First-principles data

Compound	Symmetry	expt.	Functional	Computed bandgap [eV]
CsVO<sub>3</sub>	Pbcm	optical gap 3.37 eV (powder, indirect transition, Tauc plot)	optB86b-vdW	3.06